| Crystal | System | Theory | Remark | Adsorption energy (negative if bound) [eV] |
|---|---|---|---|---|
| tricarbonyl(1,3-cyclohexadiene)ruthenium adsorbed on amorphous SiO2 with 2.1 OSiMe3 and 2.1 OH per nm² | coverage 0.69 per nm², intact | rev-vdW-DF2//r²SCAN+rVV10 | not checked against measurements; one small patch, and a learned potential made the glass; the surface is metastable, as it has a lower form | -0.70 |